Q: What does mBJ give for SrMgO$_4$ [C2, no. 5]?
A: The calculated E$_g$ is 5.39 eV.

Task: estimate the PBEsol result for YInPbCl$_6$ [P312, no. 149].
Answer: calculated E$_g$ 3.48 eV

Task: estimate the PBEsol+DMFT result for ScFeCr$_2$O$_6$ [R3, no. 146] (remark: not the ground state).
Answer: calculated E$_g$ 2.35 eV

Measurements on unstrained SrTiO3 (perovskite, Pm-3m) find a band gap of 3.25 eV (indirect).
Q: What does SOGGA11-X give for tausonite (strontium titanium trioxide) (+4.5% shear strain between [001] and [110])?
A: The calculated E$_g$ is 5.35 eV.